At the HSE06 level, Zr$_3$Ti$_3$Ir$_2$ intermetallic in R32 (remark: doubtful: it includes the strain energy of another functional's geometry) shows an energy of mixing from Ti3Ir and Zr3Ir in the Pm-3n structure of 36.84 meV/atom.